Calculated properties

- complexation equilibrium [Sn(H2O)5]²⁺ + C2H6O7P2²⁻ ⇌ [Sn(C2H6O7P2)(H2O)2] + 3 H2O in water, ligand, in any protonation state: 1-hydroxyethane-1,1-diphosphonate: ωB97M-V/SMD//B3LYP-D4 with 12 explicit outer waters (remark: this method missed its lab check; the method's mean absolute error on like measurements is 1.8 log units) log10 of the binding constant at 25 °C 5.2, standard Gibbs energy of reaction at 25 °C -29.6 kJ/mol
- Si–Si backbond rupture by HF2⁻ in an aqueous medium at a Si(100) site modeled as SiH2-Si on an edge of a Si10 cage with H termination, 3 additional explicit water molecules, 1 M etchant, associative mechanism: r2SCAN-D4/SMD//B3LYP-D4 (remark: this method missed its lab check; no saddle was found, so a constrained structure stands in for it) Gibbs energy of the second transition state relative to the separated reactants (Si-Si breaks, 25 °C) 97.9 kJ/mol
- amorphous SiO2 with 4.1 OH groups/nm², N atom (in C12H31MoN4; bonded to H, 2 C and Mo) of reacted Mo(NtBu)2(NMe2)2 (turned into C12H31MoN4 (with H from the slab, on O)), adsorbate coverage of 0.34 per nm²: r2SCAN on r2SCAN+rVV10 geometries (remark: one small patch, and a learned potential made the glass; the surface is metastable, as it has a lower form; other products may be lower) Bader charge of N (ground state) -1.14 e, Bader charge of N (with the core hole, counting its charge) -1.20 e, adsorbate's gain of Bader electrons with the core hole (which overstates the charge transfer) 0.05
- amorphous In-Ga-Zn oxide (In:Ga:Zn = 5:1:3), O atom (bonded to 1 In and 3 Zn; 3.35 Å from the defect) at interstitial H (charge +1; as a hydroxyl; nearest metals Zn at 2.6 Å, In at 2.8 Å, Zn at 2.8 Å, In at 2.9 Å and Ga at 3.0 Å): DFT (r2SCAN) (remark: such values missed their lab check; a learned potential made the glass; includes a lasting rearrangement of the glass) quadrupole coupling C_Q of ¹⁷O 2.01 MHz, field-gradient asymmetry η 0.87
- CHCHC* → CHC* + CH* on Ru(10-11): harmonic transition-state theory on rev-vdW-DF2 (remark: this method missed its lab check on barriers) log10 of the forward rate constant in s⁻¹ (200 °C) 7.8, log10 of the forward rate constant in s⁻¹ (300 °C) 8.7, log10 of the forward rate constant in s⁻¹ (400 °C) 9.4, log10 of the backward rate constant in s⁻¹ (300 °C, per site at unit coverages) 2.0
- a-Si3N4 with an areal density of 4.3 per nm² for NH2 and 4.3 per nm² for NH, tricarbonyl(trimethylenemethane)ruthenium adsorbed on a full inhibitor layer of 2,2,6,6-tetramethyl-3,5-heptanedione (enol) (bound by Hthd + NH2* → C11H19O2* + NH3; 1.7 per nm²), less one molecule per cell,, in-plane cell area 1.16 nm²: transition-state theory on HSE06-D3(BJ)//r2SCAN+rVV10 (remark: not checked against measurements; one patch of a glass that a learned potential made; the reference layer relaxed to a lower form; the slab has a lower form; with estimated vibrations) Arrhenius activation energy of molecular desorption (250 °C) 0.68 eV, log10 of the rate constant of molecular desorption in s⁻¹ (150 °C) 9.5, log10 of the rate constant of molecular desorption in s⁻¹ (250 °C) 11.0, log10 of the rate constant of molecular desorption in s⁻¹ (350 °C) 12.1
- H–Si(100)(2×1) with one Si–H bond per dimer atom, Sn atom (in C6H18N3Sn; bonded to 3 N, and to Si of the surface) of reacted Sn(NMe2)4 (split into C6H18N3Sn (on Si) and C2H6N (on Si)), adsorbate coverage of 0.85 per nm²: r2SCAN on r2SCAN+rVV10 geometries (remark: other products may be lower) Bader charge of Sn (ground state) 1.61 e, Bader charge of Sn (with the core hole, counting its charge) 1.63 e, adsorbate's gain of Bader electrons with the core hole (which overstates the charge transfer) 0.53
- gas-phase reaction Al(N(CH3)2)2Cp → AlCp + CH3N(CH3)N(CH3)CH3: rev-vdW-DF2//PBE0-D3(BJ) (remark: not checked against measurements) reaction enthalpy at 298 K 237.7 kJ/mol